Na2AuTeI6 (P1) was studied in HSE06 hybrid DFT, where its max. abs. magnetic moment per Te atom (within atomic spheres) equals 0.36 μB.

Within r2SCAN meta-GGA, InRh2Te3 (P-3m1) is found to have an electronic DOS at the Fermi energy of 0.64 per eV per atom.

Within r2SCAN+U, AgCuAlF6 (C2/c) is found to have a calculated E_gap of 1.37 eV.

Y4CuGe8 (Pmm2) was studied in r2SCAN meta-GGA, where its ε2^inter(3 eV) equals 13 and its ε2^inter(5 eV) equals 10.

Within r2SCAN+rVV10, Cs2ZnNp2S6 (C2/m) is found to have a shortest Zn–S distance of 2.39 angstrom, a shortest Np–S distance of 2.66 angstrom and a shortest Cs–S distance of 3.45 angstrom.

Within r2SCAN meta-GGA, Sr2Ca3Pd2 (C2/m) is found to have a perceptual lightness L* of 83, a CIELAB red-green coordinate a* of -1, a CIELAB b* of 18 and a C* value in CIELAB color space of 18.

YScO2(O2) (Cm) was studied in r2SCAN meta-GGA, where its band gap pressure coefficient equals 16.5 meV/GPa, its calculated hydrostatic deformation potential of the gap (dE_g/dlnV) equals -2.82 eV, its calculated volume deformation potential of the minimum direct band gap equals -3.17 eV and its bulk modulus B equals 171 GPa.

Zr6CN2 (P-31m) was studied in r2SCAN meta-GGA, where its average Zr Bader charge equals 1.02 e, its average C Bader charge equals -2.23 e and its average N Bader charge equals -1.94 e.